DFT results

rev-vdW-DF2 gives atomic H adsorbed on Ni/Si-terminated NiSi(111) precovered with 1.3 iPr-amd per nm² (1.54 nm² cell, iPr-amd: N,N'-diisopropylacetamidinate) a shortest bond from adsorbate H to surface Si of 1.51 Å.
rev-vdW-DF2 predicts that H* on Si-terminated PtSi(011), axes b < a < c, pre-covered by 3.8 CH2CHCH2*/nm² (1.58 nm² cell) has a shortest bond from adsorbate H to surface Si of 1.50 Å.